DFT results

- (20-21)[1-210] symmetric tilt boundary in hexagonal close-packed Ru, loading along the GB normal at 0 K, no Poisson relaxation, 44-site bicrystal cell, narrowest dimension 2.7 Å, GB separation 13 Å, cutoff 450 eV, strain from clean bicrystal length L_0, σ > 0 in tension: GGA-PBEsol σ_n at ε = 0% 0.1 GPa, σ_n at ε = 3% 15.9 GPa, σ_n at ε = 6% 27.8 GPa, σ_n at ε = 9% 36.1 GPa, σ_n at ε = 12% 39.3 GPa, σ_n at ε = 12.75% 39.3 GPa